First-principles data

We ran GGA-PBEsol on the (100) surface of ScNbSi [I4/mmm] (3.8 Å film) and found that its work function is 3.6 eV.
When a NbMo$_2$Pt(110) slab [Ama2] (10.2 Å thin film) is calculated with GGA-PBEsol, the work function is 4.4 eV.
When a Ti$_3$B$_3$N(001) slab [Cmcm] (6.0 Å thin film) is calculated with GGA-PBEsol, the work function is 3.9 eV.
When a slab model of the (10$\bar{1}$1) surface of Pt$_2$Sn$_5$ (about 8 Å thick, with lead in place of the outermost tin) is calculated with SG4, the work function is 3.8 eV.
We ran r2SCAN meta-GGA on a slab model of the (110) surface of MgNi$_2$Ga (about 8 Å thick, with tin in place of the outermost gallium) and found that its work function is 4.1 eV.
When a slab model of the (001) surface of NbV$_2$Ga$_2$ (~10 Å slab cut parallel to {110} of the tetragonal parent structure, with W occupying the outermost V sites) is calculated with DFT-LDA, the work function is 4.6 eV.
When a Mo$_2$AlC(11$\bar{2}$0) slab [R3m] (4.5 Å thin film) is calculated with DFT-LDA, the work function is 4.3 eV.
We ran HSE06 hybrid DFT on a FeZn$_2$(001) slab [I4$_1$/amd] (16.3 Å thin film) (remark: doubtful) and found that its work function is 4.3 eV.
We ran HSE06 hybrid DFT on an Ir$_4$CoAl$_5$(110) slab [P4/mmm] (8.4 Å thin film) (remark: doubtful) and found that its work function is 5.1 eV.
When a LaSc$_2$Ga$_4$(100) slab [Immm] (8.1 Å thin film) is calculated with vdW-DF-C09, the work function is 3.4 eV.
When a BaZn$_2$AsSb(100) slab [P4/nmm] (7.3 Å thin film) is calculated with HSE06 hybrid DFT, the work function is 3.6 eV.
When a Ti$_2$CrAg(110) slab [P4/mmm] (8.5 Å thin film) is calculated with GGA-PBEsol, the work function is 4.3 eV.
We ran r²SCAN+SOC on a (10$\bar{1}$1) slab of ditantalum nitride (Ta$_2$N) [P$\bar{3}$1m] (13.4 Å thin film) and found that its work function is 3.7 eV.
When a slab model of the (110) surface of Ir$_2$CoGe$_4$ (thickness: approx. 10 Å, indexing: ordered cell, substitution: Si for outermost Ge) is calculated with GGA-PBEsol, the work function is 4.9 eV.
When the (110) surface of Nb2WMo [F-43m] (6.8 Å film) is calculated with GGA-PBEsol, the work function is 4.7 eV.
We ran r2SCAN meta-GGA on a MnFeGe(010) slab [Pmmn] (7.5 Å thin film) and found that its work function is 4.5 eV.
When the (100) surface of Mo2BC [Cmcm] (7.7 Å film) is calculated with r2SCAN meta-GGA, the work function is 4.3 eV.
We ran r2SCAN meta-GGA on a CaMg$_4$Pd$_2$(001) slab [P4$_2$/mnm] (6.6 Å thin film) and found that its work function is 3.7 eV.
When a WP$_4$(001) slab [C2/c] (5.4 Å thin film) is calculated with r2SCAN meta-GGA, the work function is 5.2 eV.
When a MnPdS$_2$(11$\bar{2}$0) slab [R$\bar{3}$m] (9.3 Å thin film) is calculated with vdW-DF2, the work function is 5.0 eV.
When a CdBiSb(11$\bar{2}$0) slab [P3m1] (10.6 Å thin film) is calculated with r2SCAN meta-GGA, the work function is 4.4 eV.
When a slab model of the (10$\bar{1}$0) surface of BaCu$_2$Al (thickness: approx. 7 Å, indexing: ordered cell, substitution: Au for outermost Cu) is calculated with r2SCAN meta-GGA, the work function is 3.1 eV.
We ran MS1 on the (110) surface of TiNiAl2 [P4/mmm] (4.0 Å film) and found that its work function is 4.3 eV.
When a Ru$_2$RhAl$_3$(110) slab [P4/mmm] (8.4 Å thin film) is calculated with DFT-LDA, the work function is 5.0 eV.
We ran r²SCAN+SOC on the (101) surface of MoPt [P4/mmm] (4.5 Å film) and found that its work function is 5.1 eV.
When a PtSi$_2$(100) slab [Pnnm] (11.3 Å thin film) is calculated with r²SCAN+SOC, the work function is 4.9 eV.
We ran GGA-PBEsol on a CaZnPtGe$_2$(100) slab [I$\bar{4}$m2] (8.3 Å thin film) and found that its work function is 4.0 eV.
We ran HSE06 hybrid DFT on the (001) surface of AuAl [P4/nmm] (5.3 Å film) (remark: doubtful) and found that its work function is 4.4 eV.
When a slab model of the (0001) surface of Ta$_2$Nb$_5$ (~13 Å thick ({111} of the parent cubic lattice), outermost Ta replaced by Ti) is calculated with HSE06 hybrid DFT, the work function is 3.5 eV.
When a slab model of the (100) surface of LaAu$_3$Al$_3$ (~9 Å thick, indexed on the ordered crystal's axes) is calculated with HSE06 hybrid DFT, the work function is 4.1 eV.
We ran HSE06 hybrid DFT on a TaW$_2$Mo$_8$(001) slab [C2/m] (17.8 Å thin film) and found that its work function is 4.0 eV.
We ran HSE06 hybrid DFT on a WRhPt$_3$Ni(110) slab [Cmcm] (8.1 Å thin film) (remark: doubtful) and found that its work function is 4.9 eV.